cubic Fe₃NNi₂ [P4₁32, cubic]
functional: r²SCAN
Fe 3d projected DOS at the Fermi level (states/eV per Fe atom): 0.77
Ni 3d projected DOS at the Fermi level (states/eV per Ni atom): 1.13
N 2p projected DOS at the Fermi level (states/eV per N atom): 0.086